H-terminated Ge(110), reaction GeH3SiH3(g) + H* → SiH3* + GeH4(g) (exchange with a surface group; the two bonds swap partners) at a surface Ge atom, surface supercell of 1.36 nm² / r2SCAN+rVV10 / transition-state interatomic distance of the Si–Ge bond made in the reaction: 2.90 Å / transition-state interatomic distance of the Ge–H bond made in the reaction: 1.95 Å / d(Si–Ge) at the TS (bond cleaved): 2.73 Å / d(Ge–H) at the TS (bond cleaved): 2.27 Å / lower bound on the imaginary frequency of the transition state: 950 cm⁻¹